Simulation summary

At the r2SCAN+D3(BJ) level, HfZrTi2Te8 in C2/m shows a mean Zr–neighbor distance (6 nearest neighbors) of 2.877 Å and a mean Hf–neighbor distance (6 nearest neighbors) of 2.856 Å.
According to r2SCAN+D3(BJ), HfZrTiVTe8 in Cm has a mean Zr–neighbor distance (6 nearest neighbors) of 2.880 Å and a mean Hf–neighbor distance (6 nearest neighbors) of 2.860 Å.
According to HSE06 hybrid DFT, Mg4ZrTi3O12 in P-1 has a mean Zr–neighbor distance (6 nearest neighbors) of 2.072 Å.
At the r2SCAN+D3(BJ) level, ZrCl4 in P2/c shows a mean Zr–neighbor distance (6 nearest neighbors) of 2.498 Å.
At the HSE06+D3 level, Hf3Zr3S2Se10 in Cm shows a mean Zr–neighbor distance (6 nearest neighbors) of 2.660 Å and a mean Hf–neighbor distance (6 nearest neighbors) of 2.640 Å.
According to r2SCAN+D3(BJ), Zr2TiVTe8 in C2/m has a mean Zr–neighbor distance (6 nearest neighbors) of 2.883 Å.
At the r2SCAN meta-GGA level, HfZrNbVN4 in P1 shows a mean Zr–neighbor distance (6 nearest neighbors) of 2.226 Å.
At the r2SCAN meta-GGA level, Ba3HfZr2P6 in C2/m shows a mean Zr–neighbor distance (6 nearest neighbors) of 2.710 Å and a mean Hf–neighbor distance (6 nearest neighbors) of 2.689 Å.